Simulation summary

Mn at the Σ5 (210)[001] symmetric tilt grain boundary in fcc Cu, substituting for Cu, 7.0 solute atoms per nm²
functional: PBEsol + Landauer transport
remark: the same calculation in r2SCAN missed its lab check on pure metals' clean boundaries; what a magnetic solute adds depends strongly on the functional; may not be converged
excess specific resistance relative to the clean boundary: 0.21 fΩ m²
areal resistance: 0.349 fΩ m²
electron reflection coefficient R (mean): 28.8 %
Landauer conductance per unit area: 0.8253 ×10¹⁵ S/m²

H-transfer step from adsorbed CH₃CH₂C to the Co(0001) surface, CH₃CH₂C* → CH₃CHC* + H*
functional: rev-vdW-DF2
remark: not checked against measurements
ΔE_rxn (species adsorbed separately): 0.06 eV

hydroxylated α-cristobalite SiO₂(101) with 4.9 single silanols per nm², reaction O-SiMe2(NMe2)* + OH → O-SiMe2(OH)* + NMe2 (ligand's substitution by a radical; following O-H* + SiMe2(NMe2)2 → O-SiMe2(NMe2)* + HNMe2; the grafted Si is bonded to one O of the surface), 1.63 nm² surface cell
functional: HSE06-D3(BJ)//r2SCAN+rVV10
remark: not checked against measurements
overall reaction energy, from separated reactants to separated products: -1.50 eV

anatase TiO2, (001) film at -2% biaxial strain, space group I41/amd, the ideal anatase cell's axes a ≤ b, single domain at 0 K and fixed strain
functional: r2SCAN+rVV10 with PBEsol's Born charges and ε∞
remark: this method missed its lab check
out-of-plane εr between E = −1 and +1 MV/cm: 27.4
change in out-of-plane polarization from 0 to 1 MV/cm: 2.34 μC/cm2
energy-storage density W at 1 MV/cm normal to the film: 1.17 J/cm³

the reaction RuOF4* + Zn* → RuOF3* + ZnF* on Ru(0001)
functional: optB88-vdW//rev-vdW-DF2
remark: this method puts whole depositions too far uphill
ΔE_rxn (species adsorbed separately): -0.55 eV

monoclinic ZrO₂, Zr-site Ti, charge +1, spin 1/2, about C1 symmetry, nucleus: O with 1 Ti at 1.86 Å and 2 Zr at 2.19 to 2.24 Å, 2.61 Å from the atom with the most spin
functional: DD-PBE0 on HSE06 geometries
remark: a lower, rearranged state exists
¹⁷O hyperfine coupling (Axx + Ayy + Azz)/3: -13.0 MHz
A_dip(¹⁷O) (A∥ = A_iso + 2A_dip): -14.4 MHz
e²qQ/h for ¹⁷O: -1.92 MHz
spin-up minus spin-down electron count in the atom's Voronoi cell: 0.087 electrons

aqueous [Ce(HO2)(OH)(H2O)5]⁺, distorted dodecahedral, doublet, ligand bound by 1 O and 1 OH, protonated at coordinated O; ligand, in any protonation state: peroxide
functional: ωB97M-V/SMD//B3LYP-D4 with no outer waters
Ce partial atomic charge (IAO): 1.32 e
HO₂ ligand charge (IAO): -0.56 e
average net charge per water ligand from IAO population analysis: 0.15 e
hydroxo ligand charge q(OH) from IAO population analysis: -0.51 e
IAO partial charge of the most positively charged hydrogen atom: 0.428 e
Nα − Nβ on Ce: 1.01

amorphous InGaZnO4, In atom (bonded to 5 O and 1 H; to 6 O without the defect; 2.03 Å from the defect) at an O vacancy holding two H (charge 0; as two H on metals; the missing O was bonded to 2 In, 1 Ga and 1 Zn; nearest metals Ga at 2.1 Å, In at 2.2 Å, Zn at 2.3 Å, In at 2.5 Å and Zn at 3.2 Å)
functional: r2SCAN meta-GGA
remark: not checked against measurements; a learned potential made the glass; with the core hole its sign may differ
ΔEB(In 1s, initial state) with respect to the pristine-film In average: 0.20 eV
initial-state In 1s core-level binding energy shift relative to the same atom in the defect-free structure: 0.28 eV

wurtzite GaN (P6₃mc, hexagonal), Ga-site B complexed with N-site As, charge 0, atom: As with 1 B at 2.02 Å and 3 Ga at 2.28 Å, part of the defect
functional: PBEsol ΔSCF on r2SCAN geometries
remark: such values missed their lab check
As 3d core-level binding energy shift relative to substitutional As on the Ga site in charge state +2: -4.68 eV

zinc-blende InAs (F4̄3m, cubic), In-site Ca
functional: HSE06 hybrid DFT
remark: spin-orbit coupling matters here, and is left out; may be too deep; this method missed its lab check
ε(0/-) − Ev: 0.12 eV
Ec − ε(0/-): 0.30 eV

substitutional Ce on the Al site at the 180° domain wall lying in the (112̄0) plane of wurtzite AlN, inversion domain boundary of armchair type, q = +1, areal defect density 1/(107 Å²)
functional: HSE06 on r2SCAN+rVV10 geometries
remark: not checked against measurements; uncorrected for its images' field, which can attract the wall
defect binding energy at the domain wall, where positive values favour binding: 0.061 eV
magnitude of the energy change of the defect from one domain to the other: 0.000 eV

gaseous Re(OH)3, name: trihydroxorhenium
functional: r2SCAN-D4//ωB97X-D3(BJ)
remark: not checked against measurements; a ground state's spin is unsure
adiabatic ionization potential: 7.41 eV